Calculated properties

Task: estimate the r2SCAN result for the (10-10) surface plane of CaY2Cu6 intermetallic [P6/mmm] (6.3 Å film).
Answer: γ_surf 1.41 J/m^2